DFT results

Cs₃PS₄ (#217) / HSE06 / computed minimum direct energy gap 3.88 eV
FeCoAl2 (I4/mmm) / r2SCAN / enthalpy of formation -0.4 eV per atom
MoO₃·2H₂O (#8) / r²SCAN+D4 / V/N 10 Å3/atom
Bi₃O₄Cl (#15) / HSE06 / computed Eg 3.6 eV; vs measured: optical gap 2.79 eV (powder, indirect)
CaMg₂Bi₂ (#164) / r²SCANh / net magnetization 0.0 μB/atom
MgRh₂Ge (#139) / r2SCAN / enthalpy of formation -0.6 eV per atom
KSb₅O₁₂ (#8) / r2SCAN / net magnetization 0.0 μB/atom
Cs₂PtAs₂ (#63) / DD-r²SCANH with spin-orbit coupling / energy by which the lowest direct gap exceeds the band gap with the DD-r2SCANH functional 0.18 eV
MgFeF₅ (#15) / r²SCAN+U / ρ 3.39 g/cm3 / formation energy with respect to competing phases 61 meV/atom
ScPtSi (#109) / r2SCAN / enthalpy of formation -1.1 eV per atom
PbS2O7 (P-1), gap: HSE06 / the Bethe-Salpeter equation (on r²SCAN's bands, from HSE06's gap) / optical gap (first bright exciton, based on the HSE06 fundamental gap) 5.60 eV
Y₃Cu₂Zn₂P₅ (#160) / r2SCAN / enthalpy of formation -1.1 eV per atom